1. hydroxylated α-cristobalite SiO2(101) (single silanols, 4.9 OH/nm²), band of the O-H stretch of OH bonded to Si (2 modes per cell) at the reacting site before the step O-H* + HfCp(NMe2)3 → O-Hf(C5H5)(NMe2)2* + HNMe2, cell area 1.6 nm²: rev-vdW-DF2 d_avg of the bonds involved in the stretching mode 0.976 angstrom
2. Si(001)-(2×1):H surface (termination intact outside the sites involved), band of the symmetric Si-H stretch of SiH3 bonded to Ge (one mode per cell) at the reacting site after the step SiH3CH3(g) → SiH3* + CH3* (at neighbouring atoms of two dimers in one row (bare Ge and bare Ge)), cell area 2.4 nm²: rev-vdW-DF2 (remark: the product may have lower forms) d_avg of the bonds involved in the stretching mode 1.496 angstrom